Simulation summary

Formula  Case  Theory  Remark  Result
(100) silicon with a 2×1 dimer reconstruction and every dimer atom singly H-terminated  etch step (*Si)2SiBr2 → the surface without it + SiBr2(g) (SiBr2 leaving; once the site has reacted with 1 HBr), 1.18 nm² supercell  RPBE//r2SCAN+rVV10  r2SCAN+rVV10 missed its lab check on barriers; a lower path may exist; the saddle covers only part of the step  activation barrier 2.00 eV; overall barrier (largest rise from any state to a later one, desorption included) 2.00 eV
β-Si$_3$N$_4$ (0001) surface with NH$_2$ and NH densities of 6.0 and 6.0 nm⁻², respectively  reaction N-WCl4* + NH3 → N-WCl3(NH2)* + HCl (co-reactant's ligand exchange; following N-H* + WCl5 → N-WCl4* + HCl; the grafted W is bonded to one N of the surface; one surface proton has also moved), surface cell area 1.50 nm²  ωB97M-V//r2SCAN+rVV10  r2SCAN+rVV10 missed its lab check on barriers  activation barrier (largest rise from a minimum to a saddle) 1.34 eV; transition-state energy (relative to the separated reactants) 0.34 eV
(101) face of α-cristobalite (SiO$_2$) bearing 4.9 single silanols (≡Si–OH) per square nanometre  reaction O-H* + SnCl4 → O-SnCl3* + HCl (first ligand exchange), 1.63 nm² surface cell  r2SCAN+rVV10  this method missed its lab check on barriers  activation barrier (from the adsorbed state) 0.85 eV; transition-state energy (relative to the separated reactants) 0.19 eV; reverse barrier (from the adsorbed products) 0.29 eV; overall barrier (largest rise from any state to a later one, desorption included) 0.98 eV
(111)-oriented germanium in which every top surface atom carries one H atom  etch step (*Ge)SiF3 + HF(g) + H2O(g) → *GeH + H2O(g) + SiF4(g) (HF breaking the last Si-Ge back bond, with H2O as the proton's relay), 1.25 nm² supercell  HSE06-D3(BJ)//r2SCAN+rVV10  r2SCAN+rVV10 missed its lab check on barriers; other bonds change too  activation barrier (from the adsorbed state) 1.26 eV; transition-state energy (relative to the separated reactants) 0.51 eV; reverse barrier (from the adsorbed products) 1.82 eV
clean α-Al$_2$O$_3$(0001)  ligand transfer O* + TiF4 → O-TiF3* + F*, which hands F to a top Al atom (originally bonded to 3 O), surface unit cell of 1.37 nm²  RPBE//r2SCAN+rVV10  not checked against measurements; a higher saddle may lie on the way  activation barrier (from the adsorbed state) -0.02 eV; transition-state energy (relative to the separated reactants) -2.77 eV; reverse barrier 0.24 eV